Calculated properties

## H at an interstitial site in amorphous In-Zn oxide (In:Zn = 5:1 at. ratio)
DFT-r2SCAN results
remark: a learned potential made the glass; not checked against measurements; the RPA puts such levels lower in energy
σ[ε(+1/-1)] across samples (lowest-energy site for each q, only the hydride for q = -1): 0.07 eV

## V_O in a-InGaZnO4
HISS results
remark: a learned potential made the glass; not checked against measurements
sample-to-sample standard deviation of the ε(+2/0) charge transition level, each charge state at its most stable site: 0.11 eV